At the harmonic transition-state theory on rev-vdW-DF2 level, the reaction of adsorbed Zn(C2H5)2F with adsorbed MoO2F to form adsorbed MoO2(C2H5)F and Zn(C2H5)F on Mo(110) (remark: this method missed its lab check on barriers; the barrier may be far too high, as the path may not begin at the reactant's lowest pose; only an estimate, as no saddle converged) shows a log10 of the site-normalized backward rate constant in s⁻¹ at unit coverages, 300 °C of 3.4.